First-principles data

- Mn₃Fe₉Rh (space group #1): r2SCAN meta-GGA net moment 2.20 μB per atom
- CaHo₂Te₂Se₂(1 1 1) (space group #10): r²SCAN+rVV10 (remark: 4f levels left out) ionization potential 5.32 eV
- MgCdSe2 (space group P-4m2), Sb on Se's site: the study of a defect (r²SCAN+rVV10, against HSE06's band edges) defect's formation energy in mid-gap, under the growth that favours it 1.87 eV
- BaCu₄As₃(0 0 1) (space group #123), sites: 1: RPA, on RPBE's structures adsorption energy of OH in the RPA -0.09 eV, adsorption energy of OOH in the RPA 2.82 eV, adsorption energy of OH less that of OOH in the RPA -2.91 eV
- ScNi3Ga2 (space group P-3m1): r2SCAN meta-GGA mean surface energy of the equilibrium shape 1.508 J/m², share of the equilibrium shape on its main form of face 51 %, flatness of the equilibrium shape 1.34, elongation of the equilibrium shape 1, sphericity of the equilibrium shape 0.93, formation energy of a 5 nm particle -0.344 eV per atom
- Ho(OH)₂Br(0 0 1) (space group #11): HSE06, as a correction to r²SCAN+rVV10 (remark: 4f levels left out) ionisation energy by HSE06 7.52 eV, electron affinity by HSE06 at the most stable face 2.33 eV
- InGeTe₂ (space group #166), neutral point defect V_In: r²SCAN+rVV10 change of the net moment by a vacancy 0.00 μB
- Mg₃Al₁₄O₂₄ (space group #8): r²SCAN+rVV10 electrons' distance to the next band at their edge 2.25 eV, holes' least distance to the next band, among the states near their edge 0.30 eV, hole mass in the lightest direction 4.84 mₑ, distance from the holes' edge to the other spin's 0.00 eV, holes' distance to the next band at their edge 0.47 eV
- TiGe (space group #62): r2SCAN meta-GGA shear modulus 78 GPa, Young's modulus 198 GPa
- Zr15O29(TeO3) (space group P1): r2SCAN meta-GGA density 5.82 g/cm³, energy above competing phases 14 meV/atom, cohesive energy 7.28 eV/atom
- Sr₂Ta₅O₉ (space group #123): r²SCAN+rVV10 shear modulus 124 GPa, Young's modulus 312 GPa
- Ba15SrO4F24 (space group Cm), (20-3) surface: r2SCAN meta-GGA surface energy 0.38 J/m²
- Ag₈Hf₃Sn(PO₄)₈ (space group #2): r²SCANh energy of formation -2.17 eV per atom
- BaHoAgTe₃(0 1 1) (space group #63): r2SCAN meta-GGA surface energy 0.37 J/m²
- ScB3O6 (space group C2): r2SCAN meta-GGA net moment 0.00 μB per atom
- PtPb₂ (space group #140): r2SCAN meta-GGA density 14.14 g/cm³, energy above competing phases 59 meV/atom, cohesive energy 3.93 eV/atom, states at Fermi level 0.47 per eV per atom
- Ir₇In (space group #225): r2SCAN meta-GGA net moment 0.00 μB per atom
- Zr₅Sb₃N (space group #193): r2SCAN meta-GGA shear modulus 66 GPa, Young's modulus 169 GPa
- Bi₄Sb₂Se₃(0001) (space group #164): r²SCAN+rVV10 ionization potential 5.73 eV
- In₄GeS₄ (space group #205), point defect Oᵢ: the study of a defect (r²SCAN, against HSE06's band edges) defect's formation energy in mid-gap, under the growth that favours it 0.95 eV, interstitial's formation energy in mid-gap, from its element -1.80 eV
- ZrMnIr(0 0 1) (space group #74): r2SCAN meta-GGA adsorption energy of whole H2O in r2SCAN -1.14 eV
- Ti3Fe2Si3 (space group P63/mcm), (11-22) surface: r2SCAN meta-GGA work function 4.08 eV
- Nb₃Mo₃SnSi(213̄1) (space group #146): r2SCAN meta-GGA surface energy 2.45 J/m²
- RbNa₃Tl (space group #65): r²SCAN+rVV10 bulk modulus 8 GPa